## NbMoGa10 (space group R-3), on the lattice of NbMoAl10
PW91 results
density of states within about 0.4 eV of the Fermi energy: 0.242 states/eV per atom

## N2SiZn (space group R3m, No. 160), -1.5% equibiaxial strain in (10-10)
PET-OMAD-S (machine-learned potential) results
E(ε) − E(0): 5.120 meV/atom
average in-plane stress (tensile positive): -5.239 GPa